Calculated properties

- C (Fd3̄m, #227), interstitial Ag atom: r2SCAN with HSE06 band edges (remark: a lower state may be missing; not converged with the cell's size; such peaks were too low in GaN) peak photon energy emitted if hole capture by the -1 charge state is radiative 2.79 eV
- the reaction CH3CCHC* → CH2CCHC* + H* on Ir(100): r2SCAN+rVV10//rev-vdW-DF2 (remark: the same calculation in rev-vdW-DF2 missed its lab check) E_TS − E_IS, with the adsorbed reactant as initial state 0.70 eV
- H-saturated Si(100)-(2×1) dimer surface, one H per dimer atom, reaction Si-H* + FeCp2 → Si-Fe(C5H5)* + CpH (ligand exchange on a hydrogen-ended surface), surface supercell of 1.18 nm²: HSE06-D3(BJ)//r2SCAN+rVV10 with a ωB97M-V cluster correction (remark: not checked against measurements) precursor-state adsorption energy before reaction (negative = bound) -0.59 eV, energy change from separated reactants to products still adsorbed on the surface 1.56 eV
- β-Si3N4(0001) with 6.0 NH2 and 6.0 NH per nm², band of the symmetric N-H stretch of weakly hydrogen-bonded NH2 bonded to Si (4 modes per cell) at the reacting site before the step N-H* + HfCl4 → N-HfCl3* + HCl, 1.5 nm² cell: PBEsol (remark: not checked against measurements) out-of-plane IR intensity per cell 9.7 km/mol
- (2×1)-reconstructed Si₀.₅Ge₀.₅(100) surface with each dimer atom terminated by one hydrogen atom, etch step (*Ge)(*GeH)(*Si)Si(OH) + H2O(g) + H2O(g) → (*Ge)(*Si)Si(OH)2 + *GeH2 + H2O(g) (H2O breaking the Si-Ge dimer bond, with a second H2O as the proton's relay), reacting Si initially bonded to O (1.66 Å), Si (2.36 Å), Ge (2.40 Å) and Ge (2.46 Å), breaking the 2.46 Å bond, cell area 1.22 nm²: r2SCAN+rVV10 (remark: one random arrangement of the alloy; the saddle may be that of another motion; so low a frequency is only rough) lower limit of the transition-state imaginary vibrational frequency 127 cm⁻¹
- elementary step *Zn(C₂H₅)₂F + *WOF₃ → *WO(C₂H₅)F₃ + *Zn(C₂H₅)F on the W(110) surface: r2SCAN+rVV10//rev-vdW-DF2 (remark: the same calculation in rev-vdW-DF2 missed its lab check; an adsorbate has partly split; the path's real top is probably higher; only an estimate, as no saddle converged) ΔE‡ from the separately adsorbed reactants 0.96 eV
- the reaction CH3C(O)CHCCH2* → CH3CCHCCH2* + O* on Al/Cu-terminated η2-CuAl(001) (axes b < c < a): harmonic transition-state theory on rev-vdW-DF2 (remark: this method missed its lab check on barriers; the surface itself rearranges) log₁₀ of the forward rate constant k_f (s⁻¹) at 200 °C 3.9, log₁₀ of the forward rate constant k_f (s⁻¹) at 300 °C 5.3, log₁₀ of the forward rate constant k_f (s⁻¹) at 400 °C 6.4, log10(k_rev/s⁻¹) at 300 °C, per site at unit coverages 2.0, log₁₀ of the surface reaction probability per collision from the gas phase at 300 °C 0.0
- 4H-SiC (P6₃mc, #186), C antisite on the Si site next to a substitutional vanadium impurity at the Si site, 4H polytype, charge 0, spin 1/2, on the quasi-cubic site of Si and the quasi-cubic site of Si, about C1 symmetry, nucleus: Si with 4 C at 1.87 to 1.89 Å, 3.14 Å from the atom with the most spin: DD-PBE0 on HSE06 geometries (remark: the isotropic part lacks core polarization) Fermi-contact hyperfine coupling a for silicon-29 -31.2 MHz, silicon-29 dipolar hyperfine coupling constant (A∥ − A_iso)/2 -2.24 MHz
- bare (1̄11) surface of monoclinic HfO₂, surface O atom (bonded to H and 2 Hf; 0.1 Å above the adsorbate-free surface's top heavy atom) beside reacted SiMe3(OH) (split into C3H9OSi (on Hf) and H (on O)), adsorbed at an areal density of 0.76/nm²: r2SCAN ΔSCF on r2SCAN+rVV10 geometries (remark: its lab check passed, but had no case like this; other products may be lower) BE(O 1s) relative to E_vac of the surface prior to adsorption (single-line experimental calibration) 537.13 eV, O 1s binding energy shift relative to the substrate peak 1.65 eV, O 1s XPS shift due to initial-state effects, measured from the substrate's own peak 0.52 eV, O 1s final-state shift vs. the substrate line 1.13 eV
- pristine (100) face of TiN, ordered monolayer of the carboxylic acid C13H23F3O2 (R-COOH → RCOO* + ½ H2, R = 12,12,12-trifluorododecyl), grafting density 4.48 molecules/nm², 2 per simulation cell: BEEF-vdW on rev-vdW-DF2 geometries (remark: not checked against measurements) average reaction energy per adsorbate (uncoated surface and gas as reference, negative = favourable) -2.88 eV, work function of the bare surface 3.14 eV
- rhombohedral BaTiO₃, substitutional Ta impurity at the Ti site, chemical potentials referenced to the elemental phases: HSE06 (remark: a hybrid suits this metal reservoir poorly; not checked against measurements) midgap formation energy -0.64 eV, lowest-formation-energy charge state at midgap 1 e, energy of formation for net charge +1 with the electron chemical potential at the VBM -2.72 eV, energy of formation for net charge 0 with the electron chemical potential at the VBM 0.71 eV
- m-HfO₂(001) on a-SiO₂, Si atom (bonded to 4 O at 1.60 to 1.64 Å; 7.7 Å from the defect's centre; 4.8 Å into the amorphous SiO2 from the other interface) at interstitial H (charge +1; 1.3 Å into the amorphous SiO2 from the interface) in a stack: PBEsol ΔSCF on HSE06 geometries (remark: atoms' shifts narrowly missed their lab check; one small model of the interface; the frozen core made Si's shifts 12% too large in test molecules) Si 2p core-level shift relative to the same atom in the defect-free structure 0.16 eV, Si 2p ΔBE, initial-state part (with defect minus without, same atom) 0.16 eV, final-state contribution to the Si 2p core-level shift relative to the same atom without the defect 0.00 eV
- α-Al₂O₃, substitutional Ca impurity at the Al site next to a substitutional Si impurity at the Al site, charge +2, spin 1, about C1 symmetry, nucleus: Al with 6 O at 1.80 to 2.20 Å, 2.2 Å from the atom with the most spin: HSE06 (remark: the isotropic part lacks core polarization) ²⁷Al isotropic hyperfine coupling constant -11.5 MHz, ²⁷Al dipolar hyperfine coupling b (A_∥ = a_iso + 2b) 0.25 MHz
- Mg-Mo co-doped wurtzite GaN with 25% Mg and 8.33% Mo on the cation sites, fully relaxed, single Ga₃₂Mg₁₂Mo₄N₄₈ SQS: r2SCAN+rVV10 mean wurtzite internal parameter u 0.3793
- Pca2₁ ZrO₂ with 6.25% Sc on cation sites and 3.12% H on anion sites, fully relaxed, single Zr₃₀Sc₂O₆₂H₂ SQS: r2SCAN+rVV10 effective coordination number of H 3.0, mean bond length around H 2.194 Å
- calcium-doped Hf₀.₂₅Zr₀.₇₅O₂ in the polar Pca2_1 phase, Ca on 6.25% of cation sites with compensating V_O on 3.12% of O sites, zero stress, single Zr₂₃Hf₇Ca₂O₆₂ SQS, single domain, axis 1 ∥ long axis, axis 3 ∥ P (fluorite reference): r2SCAN+rVV10 (remark: not checked against measurements) piezoelectric charge coefficient (d33) -2.0 pm/V, piezoelectric charge coefficient (d31) -0.4 pm/V, piezoelectric charge coefficient (d32) -3.8 pm/V, piezoelectric charge coefficient (d15) -2.0 pm/V, piezoelectric charge coefficient (d24) 7.5 pm/V, piezoelectric strain coefficient d33,f of a laterally clamped film, along c -3.45 pm/V
- Si-site Sb at the commensurate MoSi₂(110)/TaN(0001) heterointerface, with tetragonal MoSi₂ and N-terminated TaN of WC type, 0.71 nm² of interface per solute atom, surface cell ratio 4:9, relative rotation 0.1°, residual TaN strain 2.8% / 2.5%: PBEsol (remark: the same calculation in r2SCAN missed its lab check; an idealized interface, with no sites tried inside the TaN; the fracture surfaces are metastable) Rice-Wang change in work of separation per solute atom, solute on the TaN fracture surface (negative if embrittling) -1.04 eV
- a-GaZnO (Ga:Zn = 1:2), O atom (bonded to 3 Zn; 3.07 Å from the defect) at an O vacancy (charge 0; the missing O was bonded to 1 Ga and 3 Zn; nearest metals Zn at 1.7 Å, Zn at 1.8 Å, Zn at 1.9 Å, Ga at 3.0 Å and Zn at 3.2 Å): LAK on r2SCAN geometries (remark: such values missed their lab check; a learned potential made the glass; includes a lasting rearrangement of the glass) NQCC C_Q for ¹⁷O 4.16 MHz
- HF-mediated Si–N bond cleavage in the Si(NH₂)₃-NH₂ cluster model of SiN_x in water, no added explicit waters, c(etchant) = 1 mol dm⁻³, via an associative pathway: DLPNO-CCSD(T)/CBS//B3LYP-D4 plus ωB97M-V/SMD solvation (remark: this method missed its lab check) G(reactant complex) − G(separated reactants) at 25 °C -13.1 kJ/mol, free energy of TS1 (Si–F formation with H transfer) relative to the isolated reactants at 25 °C 22.4 kJ/mol, ΔG_IM relative to the sum of the isolated reactants (adduct intermediate, T = 25 °C) -63.6 kJ/mol, ΔG of TS2 vs. separated reactants (Si–N cleavage, 25 °C) -50.1 kJ/mol, G_rel of the product complex (25 °C, reference: infinitely separated reactants) -74.9 kJ/mol
- bare Ni(111), ordered monolayer of the carboxylic acid C12H24O3 (R-COOH → RCOO* + ½ H2, R = 11-hydroxyundecyl), 4.81 molecules per nm², 1 per cell: BEEF-vdW on rev-vdW-DF2 geometries (remark: not checked against measurements) average reaction energy per adsorbate (uncoated surface and gas as reference, negative = favourable) -1.32 eV, work function of the bare surface 5.28 eV
- rutile GeO2 (P42/mnm), Rh on Ge's site, charge +1, spin 1, about D2h symmetry, nucleus: Ge with 6 O at 1.85 to 1.90 Å, 3.47 Å from the atom with the most spin, mean of 4 alike: r2SCAN on HSE06 geometries ⁷³Ge quadrupolar coupling constant 14.7 MHz, ∫(ρ↑ − ρ↓) dV over the atom's Voronoi cell 0.000 electrons
- the reaction RuO4* → RuO3* + O* on Ru(10-15) precovered with 8.9 NH per nm², 1.35 nm² cell: harmonic transition-state theory on r2SCAN+rVV10//rev-vdW-DF2 (remark: the same calculation in rev-vdW-DF2 missed its lab check on clean surfaces' barriers; the layer rearranges into a higher form than its reference, and a lower one may exist; no saddle, as the path falls straight to the products; may be too fast, as any rise to the separated fragments isn't counted; further bonds break past the saddle) log₁₀ of the forward rate constant k_f (s⁻¹) at 200 °C 10.7, log₁₀ of the forward rate constant k_f (s⁻¹) at 300 °C 11.0, log₁₀ of the forward rate constant k_f (s⁻¹) at 400 °C 11.2, log10 γ (reaction probability per gas-phase collision with the surface, no blocking by the layer, 300 °C) 0.0
- cubic SrTiO₃ (Pm-3m) with Y at 6.25% of the Sr positions and a dopant density of 1.0 × 10²¹ /cm³, periodic array of neutral dopants, at the undoped r2SCAN lattice, site symmetry m-3m: r²SCAN (remark: not checked against measurements; forms that distort the whole host were lower) mean bond distance between the yttrium atom and its first neighbours 2.682 Å, magnitude of the Y off-centring from the lattice site 0.00 Å, mean radius R_1 of the replaced atom's first coordination shell in the dopant-free host 2.762 Å
- amorphous SiBCN network in which 8% of the atoms are hydrogen (simulation cell Si₂₈B₂₄N₅₄C₈H₁₀), reaction Si-C + CH3OH → Si-OCH3 + H-C of one molecule with one Si-C bond, at one 1.82 Å bond picked for a low transition state, with the attacked Si bonded to 3 N and 1 C, and the leaving C to 1 B and 2 Si at angles of 106° and 133° to the bond, with the molecule beside it, before it reacts: r2SCAN+rVV10 (remark: the glass is a bond-switching model; other bonds change too) interatomic distance from the attacked Si center to the leaving-group C 1.82 Å, distance of the molecule's oxygen atom from the attacked silicon atom 3.66 Å, separation of the migrating hydrogen from the molecule-derived oxygen 0.98 Å, distance of the transferred hydrogen atom from the leaving carbon atom 2.82 Å
- Al(CH₂CHCH₂)(CH₃)₂(a) → Al(CH₂CHCH₂)(CH₃)(a) + CH₃(a) at the Al-terminated Ni₂Al₃(101̄1) surface: harmonic transition-state theory on optB88-vdW//rev-vdW-DF2 (remark: the same calculation in rev-vdW-DF2 missed its lab check on barriers) log₁₀ of the forward rate constant k_f (s⁻¹) at 200 °C 8.2, log₁₀ of the forward rate constant k_f (s⁻¹) at 300 °C 8.8, log₁₀ of the forward rate constant k_f (s⁻¹) at 400 °C 9.3, log10(k_rev/s⁻¹) at 300 °C, per site at unit coverages 5.5, log₁₀ of the surface reaction probability per collision from the gas phase at 300 °C 0.0
- amorphous 3:2:1 indium-gallium-zinc oxide, In atom (bonded to 6 O; 3.88 Å from the defect) at interstitial H (charge -1; as H on metal; nearest metals Ga at 1.6 Å, In at 2.3 Å, Zn at 2.7 Å, In at 2.8 Å and In at 3.3 Å): HSE06 on r2SCAN geometries (remark: such values missed their lab check, which had only other elements; a learned potential made the glass; usually not the lowest form at this charge) ¹¹⁵In quadrupolar coupling constant C_Q -309 MHz
- Sn-doped γ-InSe (space group R3m), 3.12% Sn on the In sublattice, 5.3×10²⁰ cm⁻³, bulk layered crystal, periodic array of neutral dopants, site beside 3 Se and 1 In (in its layer's upper half, along z), at the undoped r2SCAN+rVV10 lattice, site symmetry m, no spin-orbit coupling: r2SCAN on r2SCAN+rVV10 geometries (remark: not checked against measurements; another form is close in energy, and other methods may prefer it; its carriers are neither clearly free nor bound) ratio of doped to pristine conduction band velocity where E_F would lie with one electron per dopant, corrected for the array's zone folding 0.97, spectral weight retained by the unfolded CB at the energy that one electron per dopant would fill it to 90 %, Sn contribution to the conduction band at the energy reached by filling it with one electron per dopant 3.7 %, projection of the pristine host conduction band onto the atom the dopant replaces, at the Fermi energy assuming one electron per dopant 1.3 %
- h-BN (P6₃/mmc, #194), substitutional Mg impurity at the B site, at the measured lattice, charge 0, spin 1/2, about C1 symmetry, nucleus: Mg with 4 N at 1.90 to 2.17 Å, part of the defect, 1.99 Å from the atom with the most spin: HSE06 ²⁵Mg quadrupolar coupling constant C_Q 11.2 MHz, asymmetry parameter of the electric-field-gradient (EFG) tensor 0.36, ∫(ρ↑ − ρ↓) dV over the atom's Voronoi cell 0.002 electrons, s-projected spin magnetization within the atom's PAW sphere -0.004 electrons, PAW-sphere p spin population of the atom 0.001 electrons, d-orbital spin population in the atom's PAW sphere 0.004 electrons
- β-Ga₂O₃ (C2/m, #12), substitutional Li impurity at the Ga site next to a substitutional Zr impurity at the Ga site, charge 0, spin 1/2, on the Ga site with 4 O at a mean 1.84 Å and the Ga site with 6 O at a mean 2.00 Å, about C1 symmetry, nucleus: Ga with 4 O at 1.83 to 1.86 Å, 3.28 Å from the atom with the most spin: r2SCAN on HSE06 geometries (remark: the sign means little, as η is near 1) nuclear quadrupole coupling constant (NQCC) of gallium-69 15.8 MHz
- outward Cl migration at the Al-terminated (110) surface of TiAl in its γ phase, indices of the four-atom cell, 1.5 Cl atoms/nm², from its most stable site 2.15 to 5 Å deep to that up to 2.15 Å deep: RPBE on rescaled rev-vdW-DF2 geometries (remark: not checked against measurements; metastable, as a structure with a displaced host atom lies lower; the saddle leads to a state with a displaced host atom) overall classical barrier height (ZPE excluded) 1.45 eV
- GaN, substitutional Sn impurity at the Ga site next to an interstitial H atom, most stable configuration of each charge state: r²SCAN (remark: not checked against measurements) lowest principal elastic dipole moment at charge 0 (positive sign: defect expands the lattice) 10.3 eV, intermediate eigenvalue of the elastic dipole tensor in charge state 0 (positive for lattice expansion) 11.6 eV, maximum eigenvalue of the elastic dipole tensor P_ij for q = 0 (positive = expansive) 13.9 eV
- a-InGaZnO₄ (6.9 OH/nm²), band of the bend of OH bonded to Al and In (the higher in wavenumber of 2 such; one mode per cell) at the reacting site after the step O-H* + AlMe3 → O-AlMe2* + CH4, simulation cell of 1.2 nm²: PBEsol (remark: such values missed their lab check in r2SCAN+rVV10; one small patch, and a learned potential made the glass; the product may have lower forms) ν̃_harm 784 cm⁻¹